According to r2SCAN, MnInNO in Pmc21, no. 26 (remark: not the ground state) has a total magnetic moment per atom of 1.23 μ_B/atom.
According to optB88-vdW, Hf2VS3Se3 in P3m1, no. 156 (constrained to the Hf2SnS3Se3 lattice) has a total magnetic moment per atom of 0.12 μ_B/atom.
According to TASK, the Cd-Fe-Sn compound CdFeSn in P4/nmm, no. 129 has a total magnetic moment per atom of 0.00 μ_B/atom.
At the MGGAC level, TiMn2Ga in Fm-3m (-2.4% biaxial strain in the (001) plane) (remark: doubtful) shows a total magnetic moment per atom of 1.25 μ_B/atom.
At the LDA level, the Ta-Pd-Ni compound TaPd2Ni in P4/mmm, no. 123 (-3.6% (001) biaxial strain) shows a total magnetic moment per atom of 0.00 μ_B/atom.
According to rev-vdW-DF2, the iron tantalum selenide FeTaSe3 in P21/m, no. 11 (remark: not the ground state) has a total magnetic moment per atom of 0.48 μ_B/atom.
According to r²SCAN+rVV10, the copper vanadium oxide CuV2O4 in Fd-3m, no. 227 (remark: not the ground state) has a total magnetic moment per atom of 0.43 μ_B/atom.
At the r2SCAN level, the Ta-Mn-Ir compound TaMnIr2 in P4/mmm, no. 123 (remark: doubtful: it relaxed to a cell whose proportions differ from the given one's by over 8%) shows a total magnetic moment per atom of 0.91 μ_B/atom.
According to r²SCAN+rVV10, the Mn-Nb-Pt compound MnNbPt2 in P4/mmm, no. 123 has a total magnetic moment per atom of 0.49 μ_B/atom.
At the r²SCAN+D3(BJ) level, CuCdHgAs2O8 in P1, no. 1 shows a total magnetic moment per atom of 0.08 μ_B/atom.
According to rVV10, CrS2 (chromium disulfide) in P-3m1, no. 164 has a total magnetic moment per atom of 0.69 μ_B/atom.
At the LDA level, the Ta-Fe-Rh compound Ta3FeRh2 in P4/mmm, no. 123 (constrained to the Hf3FeRh2 lattice) shows a total magnetic moment per atom of 0.20 μ_B/atom.
According to r2SCAN, the Sc-Co-Ga compound Sc3Co2Ga in P4/mmm, no. 123 (uniaxial [001] strain of -3.6%, laterally clamped) has a total magnetic moment per atom of 0.17 μ_B/atom.
According to LDA, the calcium nickel oxide CaNi4O8 in R-3m, no. 166 (+0.5% (0001) biaxial strain) has a total magnetic moment per atom of 0.14 μ_B/atom.
According to HSE06, the Sc-Ti-Cu compound Sc2TiCu3 in Cmmm, no. 65 (constrained to the Sc2TiPd3 lattice) has a total magnetic moment per atom of 0.34 μ_B/atom.
At the r2SCAN level, the nickel aluminum fluoride NiAlF6 in C2/m, no. 12 (constrained to the PtAlF6 lattice) shows a total magnetic moment per atom of 0.12 μ_B/atom.
According to PBEsol+SOC, the calcium rhodium manganese silicide CaRhMnSi2 in I-4m2, no. 119 has a total magnetic moment per atom of 0.49 μ_B/atom.
According to LDA, ReSeTe in P3m1, no. 156 (constrained to the CrSeTe lattice) has a total magnetic moment per atom of 0.32 μ_B/atom.
At the BEEF-vdW level, the Cr-Pb compound Cr5Pb in Cmmm, no. 65 (remark: doubtful) shows a total magnetic moment per atom of 0.34 μ_B/atom.
At the PBEsol level, the Mn-Pd compound MnPd5 in P4/mmm, no. 123 (remark: not the ground state) shows a total magnetic moment per atom of 0.66 μ_B/atom.
At the HSE06 level, the cobalt platinum nitride Co3PtN in Pm-3m, no. 221 (-2% (001) biaxial strain) shows a total magnetic moment per atom of 1.23 μ_B/atom.
At the PBEsol level, K3MgCuBiO6 in C2 shows a total magnetic moment per atom of 0.08 μ_B/atom.
At the BLYP+SOC level, VZrS3Te in P3m1, no. 156 (constrained to the HfZrS3Te lattice) shows a total magnetic moment per atom of 0.20 μ_B/atom.
According to PBEsol, the Co-Ni-Zn compound CoNiZn2 in P4/mmm, no. 123 has a total magnetic moment per atom of 0.24 μ_B/atom.